1. zinc blende aluminum arsenide, O_{As}–Hᵢ complex, charge +2, atom: Al with 1 O at 1.93 Å and 3 As at 2.42 to 2.52 Å, 1.9 Å from the defect: PBEsol ΔSCF on r2SCAN geometries (remark: such values missed their lab check, which had only other elements; one k-point can split like atoms by about 0.3 eV) Al 2p core-electron binding energy shift (ΔCEBE) relative to the pristine lattice 1.26 eV
2. cubic yttrium oxide (Ia-3, cubic), Al_{Y}–V_{O} complex, charge -2, on the Y site with 6 O at 2.25 to 2.33 Å, atom: Al with 2 O at 1.83 Å, part of the defect: PBEsol ΔSCF on r2SCAN geometries (remark: such values missed their lab check, which had only other elements) Al 2p core-level shift with respect to Al_Y in the 0 charge state -2.25 eV
3. amorphous Al2O3 on β-Ga2O3(-201), Al atom (bonded to 5 O at 1.77 to 1.91 Å; 1.7 Å from the defect's centre; 4.1 Å into the amorphous Al2O3 from the interface) at an O vacancy (charge +2; 2.6 Å into the amorphous Al2O3 from the interface) in a stack: r2SCAN ΔSCF on HSE06 geometries (remark: atoms' shifts narrowly missed their lab check; one small model of the interface; the glass has partly ordered; includes a wider rearrangement of the stack; the frozen core made Al's shifts 12% off in test molecules) Al 2p XPS peak shift toward higher binding energy from the average position inside the amorphous Al₂O₃ before the defect is introduced 0.88 eV
4. alpha-gallium nitride, Al_{Ga}–Cd_{Ga} complex, charge -1, atom: Al with 4 N at 1.84 to 1.91 Å, part of the defect: r2SCAN ΔSCF (remark: such values missed their lab check, which had only other elements) Al 2p core-level shift with respect to Al_Ga in the 0 charge state -0.57 eV, initial-state contribution to the Al 2p core-level shift relative to substitutional Al on the Ga site in charge state 0 -0.56 eV, Al 2p XPS shift due to final-state effects (referenced to aluminum substituting for gallium in the 0 charge state) -0.01 eV